NiCoAl4 in I422 was studied in DFT (PBE), where its N(E) within ~0.4 eV of EF equals 0.496 states/eV per atom.

Neutral v_Li in Li2CdPd in Fm-3m (32-site supercell) was studied in WC, where its N(E) within ~0.4 eV of EF equals 0.312 states/eV per atom.

Ga substituting for Cu in CuTi2S4 in I41/amd (1 in 4) was studied in DFT-LDA (remark: doubtful), where its N(E) within ~0.4 eV of EF equals 0.569 states/eV per atom.

Within r2SCAN meta-GGA, Sc4Ir7Si6 in Im-3m is found to have a N(E) within ~0.4 eV of EF of 0.404 states/eV per atom.

Ru_Mo in cubic Mo4GaS8 (1 out of 8) was studied in DFT (PBE), where its N(E) within ~0.4 eV of EF equals 0.257 states/eV per atom.

Within WC, neutral v_Ti (6-fold site) in Ti4BNS2 in P-3m1 (32-site supercell) is found to have a N(E) within ~0.4 eV of EF of 0.420 states/eV per atom.

Mn_W (site 1 of 2) in ordered W0.75Mo0.25Si2 in P2/m (1 out of 6) was studied in DFT (PBEsol), where its N(E) within ~0.4 eV of EF equals 0.176 states/eV per atom, its spin polarization P close to the Fermi level equals 19.35 %, its total spin moment ms of the cell equals 0.700 μB and its maximum spin magnetic moment on a single atom equals 0.698 μB.

Within DFT (PBE), a neutral Li-on-Ag antisite in Li6AgZn in R-3m (32-atom cell) is found to have a N(E) within ~0.4 eV of EF of 0.421 states/eV per atom.

Within PBE+rVV10L, CsOs2O6 in I41/amd is found to have a N(E) within ~0.4 eV of EF of 0.606 states/eV per atom.

Within DFT (PBEsol), HfZr2VN4 in Cmmm is found to have a N(E) within ~0.4 eV of EF of 0.385 states/eV per atom, a spin polarization P close to the Fermi level of 2.28 %, a maximum spin magnetic moment on a single atom of 0.950 μB and a mixing enthalpy with respect to Cmmm Hf3VN4 and Cmmm Zr3VN4 of 6.859 meV/atom.

Within r²SCAN+rVV10, neutral v_Pt in PtTe in R-3m (28-site supercell) is found to have a N(E) within ~0.4 eV of EF of 0.460 states/eV per atom.

Within rev-vdW-DF2, neutral Va_Mo in MoVTe4 in P-6m2 (24-site supercell) is found to have a N(E) within ~0.4 eV of EF of 0.662 states/eV per atom, a spin polarization P close to the Fermi level of -6.99 %, a total spin moment ms of the cell of 3.367 μB and a maximum spin magnetic moment on a single atom of 0.841 μB.

Within r2SCAN meta-GGA, PdPt7Ge4Si4 in Cm is found to have a N(E) within ~0.4 eV of EF of 0.235 states/eV per atom.

Bi substituting for W (site 1 of 2) in TaW2MoS8 in Pmm2 (1 in 4) was studied in r²SCAN+rVV10, where its N(E) within ~0.4 eV of EF equals 0.152 states/eV per atom.

Within DFT (PBEsol), Al substituting for Pt (site 3 of 3) in Co4Pt3Pd in Pmmm (16.7% Al) is found to have a N(E) within ~0.4 eV of EF of 1.215 states/eV per atom, a spin polarization P close to the Fermi level of -59.48 %, a total spin moment ms of the cell of 15.51 μB and a maximum spin magnetic moment on a single atom of 1.688 μB.

ordered ZrAs1.5P0.5 in Pm was studied in DFT (PBE), where its N(E) within ~0.4 eV of EF equals 0.195 states/eV per atom, its G_VRH equals 74.52 GPa and its isotropic Young's modulus in the Voigt–Reuss–Hill (VRH) scheme equals 183.6 GPa.

the (11-20) NiAs-type CrTe surface (film thickness 8.3 Å) was studied in DFT (PBE), where its N(E) within ~0.4 eV of EF equals 0.513 states/eV per atom, its spin polarization P close to the Fermi level equals 66.84 % and its maximum spin magnetic moment on a single atom equals 3.462 μB.

Within DFT (PBE), a neutral Co vacancy in Co2NiAl3 in P-3m1 (36-atom cell) is found to have a N(E) within ~0.4 eV of EF of 0.523 states/eV per atom, a spin polarization P close to the Fermi level of 6.83 % and a maximum spin magnetic moment on a single atom of 0.606 μB.

TiTa2Nb2N5 in C2/m was studied in LDA+U, where its N(E) within ~0.4 eV of EF equals 0.355 states/eV per atom.

Within r2SCAN meta-GGA, Zr_Hf (site 1 of 3) in Hf5NbC2N4 in P-3m1 (Zr doping level: 20%) is found to have a N(E) within ~0.4 eV of EF of 0.284 states/eV per atom.

Within DFT (PBEsol), Pb_Al (next to 2 Ag and 10 Al) in AgAl6 in C2/m (Pb doping level: 16.7%) is found to have a N(E) within ~0.4 eV of EF of 0.395 states/eV per atom.

VCrCSi in R3m was studied in DFT (PBEsol), where its N(E) within ~0.4 eV of EF equals 0.953 states/eV per atom, its spin polarization P close to the Fermi level equals -2.54 % and its maximum spin magnetic moment on a single atom equals 0.267 μB.

Within DFT (PBE), NiAl7 in C2/m is found to have a N(E) within ~0.4 eV of EF of 0.367 states/eV per atom.

Ga_Si in GeSiC in C2/m (Ga doping level: 8.33%) was studied in DFT (PBEsol), where its N(E) within ~0.4 eV of EF equals 0.100 states/eV per atom.

Within PBE+D3, In_Si in HgSiN2 in R3m (1 out of 7) (remark: doubtful: the average over energy may be far from the value at the Fermi level itself, and can even change the other way) is found to have a N(E) within ~0.4 eV of EF of 0.201 states/eV per atom.

Within r2SCAN meta-GGA, In_Sb in Nb6BiSb in Pm-3 (1 out of 4) is found to have a N(E) within ~0.4 eV of EF of 0.826 states/eV per atom.

Within r2SCAN meta-GGA, Ga_Si in WSiC2 in P63mc (1 out of 8) is found to have a N(E) within ~0.4 eV of EF of 0.347 states/eV per atom.

Within DFT (PBEsol), a neutral C vacancy in ZrHfCN in R3m (28-atom cell) is found to have a N(E) within ~0.4 eV of EF of 0.261 states/eV per atom.

rock-salt ScN in Fm-3m was studied in DFT (PBEsol), where its N(E) within ~0.4 eV of EF equals 0.041 states/eV per atom, its G_VRH equals 167.1 GPa, its isotropic Young's modulus in the Voigt–Reuss–Hill (VRH) scheme equals 397.9 GPa, its C11 equals 429.6 GPa, its C12 equals 106.5 GPa and its C44 equals 171.0 GPa.

Ga_Sn (next to 1 Ge and 3 Sn) in ordered Ge0.25Sn0.75 in P2/m (Ga doping level: 8.33%) was studied in DFT (PBEsol), where its N(E) within ~0.4 eV of EF equals 0.183 states/eV per atom.

Within DFT (PBE), B_N (next to 6 Ti) in Ti3MoAl2N2 in P3m1 (1 out of 8) is found to have a N(E) within ~0.4 eV of EF of 0.503 states/eV per atom.

Within vdW-DF-cx, Sb substituting for Mo in TiMoN2 in P-6m2 (25% Sb) is found to have a N(E) within ~0.4 eV of EF of 0.417 states/eV per atom.